- Ba2MgAu4Ga3 (P-4m2): r2SCAN states at Fermi level with spin-orbit coupling 0.66 per eV per atom